DFT results

Crystal & Space group & Case & Method & Volume [Å³/atom] \\
\hline
Li8PtO6 & R-3 & at 2.5 GPa & DFT (PBEsol) & 8 \\